ferroelectric orthorhombic HfO₂, Sc on the Hf site paired with an O monovacancy (Sc_Hf–V_O), charge +2, spin 1/2, on the O site with 3 Hf at a mean 2.10 Å, about C1 symmetry, nucleus: O with 2 Hf at 2.15 to 2.24 Å and 1 Sc at 2.26 Å, with the most spin by r²SCAN on HSE06 geometries (remark: the electron may be partly the host's own) -> oxygen-17 quadrupole coupling constant (QCC) -11.5 MHz, net unpaired spin inside the atomic Voronoi polyhedron 0.705 electrons
α-Al2O3 (R-3c), Rh on Al's site, charge +2, spin 1, about C1 symmetry, nucleus: O with 3 Al at 1.88 to 2.03 Å and 1 Rh at 1.94 Å, 1.94 Å from the atom with the most spin by r²SCAN on HSE06 geometries (remark: the sign means little, as η is near 1) -> oxygen-17 quadrupole coupling constant (QCC) -5.12 MHz
monoclinic ZrO₂ (P2₁/c), Ta on the Zr site (Ta_Zr), charge 0, spin 1/2, about C1 symmetry, nucleus: O with 1 Ta at 2.12 Å and 3 Zr at 2.16 to 2.27 Å, 2.12 Å from the atom with the most spin by r²SCAN on HSE06 geometries (remark: the sign means little, as η is near 1) -> oxygen-17 quadrupole coupling constant (QCC) 1.06 MHz